one-shot HSE06 on r2SCAN+rVV10 orbitals and geometries gives a free-standing (110) film of 8 cation layers cut from polar orthorhombic (Pca21) Hf0.5Zr0.5O2 (polar axis c, Hf and Zr in alternate planes, with 1 × (O added as a peroxide) on each face per 37 Å² cell) (remark: not checked against measurements; the k-mesh can miss a band edge) an electron affinity measured from the bulk E$_C$ to the mean of the two surface vacuum levels of 2.32 eV.